compound & functional & remark & result \\
\hline
amorphous SiAlON (37.8 at.% Si, 3.3 at.% Al, 15.3 at.% O and 43.6 at.% N) & r²SCAN+rVV10 & a learned potential made the glass & ρ 2.956 g/cm^3; E-modulus 215.017 GPa; cation coordination number (mean) 4.024; average bond length 1.728 Å; formation energy -1.506 eV per atom \\
amorphous Ta70Hf22Nb8 oxide & r²SCAN+rVV10 & a learned potential made the glass & ρ 7.51 g/cm^3 \\
amorphous Sn49In34Mg17 oxide & r²SCAN+rVV10 & a learned potential made the glass & ρ 6.213 g/cm^3; E-modulus 114.930 GPa; cation coordination number (mean) 5.571; average bond length 2.091 Å; formation energy -1.916 eV per atom \\
amorphous Co66B20P14 & r²SCAN & a learned potential made the glass & ρ 7.74 g/cm^3 \\